Simulation summary

At the revPBE level, the (100) surface plane of HfO2 [P42/nmc] (3.6-Å-thick slab) shows an electron affinity of 2.14 eV. As measured, HfO2 (phase not stated) has an electron affinity of 2.7 eV.
According to PBEsol, Hf2Ti2C3N [R-3m] has a volume of 10.9 Å³/atom.
According to WC, TiSi [Cmmm] has a density of states within about 0.2 eV of the Fermi level of 0.565 states/eV per atom.
According to PBE, a two-dimensional structure of TeCrO6 [Pm] (1 ML) (remark: doubtful) has an ionization energy of 7.92 eV.
According to r²SCAN, the (001) surface of CdO [Fm-3m] (7.1 Å film) has a mean distance to the nearest neighbour of 2.355 Å, a distance between the film's outermost nuclei of 4.734 Å and a shortest distance between two atoms of 2.347 Å.
According to PET-OMat-S (machine-learned potential), ordered Mg0.2Hg0.6Zn0.2Te [Imm2] has a volume of 34.8 Å³/atom.
According to PBE, Si5Ge3 [P-43m] has a highest zone-centre vibration of the computed cell of 456.2 cm⁻¹.
At the PBE level, the (110) surface plane of CoNi4Al5 [P4/m] (13.7-Å-thick slab) shows a work function of 4.26 eV.
According to PBE, a neutral La monovacancy in rhombohedral AlLaO3 (40-atom supercell, referenced to the pure elements) (remark: doubtful: it includes the strain energy of another functional's geometry) has a defect formation energy of 11.84 eV.
According to rev-vdW-DF2, GeSb2Te4 [R3m] has a lattice constant a of 4.282 Å and a lattice constant c of 41.22 Å.
At the r²SCAN level, a neutral Mo monovacancy in MoSi4C5 [P3m1] (40 atoms per supercell) shows a mean outward shift of the defect site's first shell of neighbours of 0.126 Å and a largest shift of a host atom of 0.157 Å.
According to PBE+D4, a (110) film of CdSe (about 13 Å thick) has an ionization energy of 5.75 eV.
At the LDA level, MoReS4 [Pm] (remark: doubtful: it includes the strain energy of another functional's geometry) shows an energy of formation of -0.78 eV/atom.
At the PBEsol level, a neutral H interstitial in ordered Ga0.5Al0.5N [P3m1] (36-atom supercell, referenced to the pure elements) shows a defect formation energy of 3.00 eV.
According to PBEsol, the (10-10) surface plane of δ′-NbN [P63/mmc] (7.7-Å-thick slab) (remark: doubtful: it includes the strain energy of another functional's geometry) has a surface energy of 2.47 J/m2.
According to r²SCAN, TiIrSi2 [P21/m] has a density of states within about 0.2 eV of the Fermi level of 0.486 states/eV per atom.